InGaTe2 in P-6m2, no. 187 | LDA (VWN) | computed band gap: 0.00 eV
ScAl2N3 in Immm, no. 71 | GGA-PBEsol | calculated density: 4.168 g/cc | avg. NN distance r_NN: 2.043 Å | lattice parameter a: 2.955 Å | lattice parameter b: 4.291 Å | unit-cell edge length c: 8.858 Å | ⟨d_NN⟩ (Sc site, 6-fold coordination): 2.162 Å
Ga4AsSb3 in R3m, no. 160, on the lattice of In4AsSb3 | GGA-PBEsol | avg. NN distance r_NN: 2.736 Å | ⟨d_NN⟩ (Ga site, 4-fold coordination): 2.779 Å
CrCo2BSi in Cmcm | GGA-PBE | lattice parameter a: 2.588 Å | lattice parameter b: 10.07 Å | unit-cell edge length c: 7.936 Å